{"compound": "baddeleyite-type HfO2", "system": "O_{i} center, spin state with total moment 1 μB for defect charge +1 and 0 μB for defect charge 0", "method": "r²SCAN", "remark": "from an extrapolated curve; such values missed their lab check", "reorganisation energy λ for q = +1, starting at the q = 0 equilibrium geometry [eV]": 1.00}